InAl3N3P (No. 6), under biaxial strain of -1.5% in the (001) plane by r2SCAN => V/N 13.4 A^3/atom
Au6TeSe6 (R-3m) by PBEsol => V/N 22.9 A^3/atom
BiInSb2Se6 (No. 44) by PBEsol => V/N 25.4 A^3/atom
RuAgZn2 (No. 123) by MACE-MPA-0 (machine-learned potential) => V/N 14.7 A^3/atom
In3P2As (Cm) by r2SCAN => V/N 26.6 A^3/atom
ordered InP0.4As0.6 (No. 8) by PET-OMAD-S (machine-learned potential) => V/N 27.1 A^3/atom
Ge2SnS2Te (No. 8) by PET-OMAD-S (machine-learned potential) => V/N 23.0 A^3/atom
La3O4At (No. 123) by PET-MAD-S 1.6 (machine-learned potential) => V/N 21.3 A^3/atom